Pb5Si3 (Cm) / MS0 / density of states within about 0.2 eV of the Fermi level: 0.143 states/eV per atom
AgPS (Pnma), -1.2% biaxial strain in the (001) plane / DFT (PBEsol) / density of states within about 0.4 eV of the Fermi level: 0.066 states/eV per atom / energy relative to the unstrained cell: 1.551 meV/atom / mean in-plane stress, positive in tension: -1.065 GPa
Cs2SnCl2I2 (I4/mmm) / HISS+SOC / elastic constant C13: 4.88 GPa / elastic constant C33: 22.95 GPa / elastic constant C44: 2.81 GPa / Poisson's ratio (Hill average): 0.306 / longitudinal speed of sound in a polycrystal: 2.420 km/s / transverse speed of sound in a polycrystal: 1.279 km/s
ZnS (R3m) / HSE06 hybrid DFT / theoretical smallest direct gap: 3.427 eV [expt.: ZnS (sphalerite, F-43m): band gap 3.54 eV (298 K)]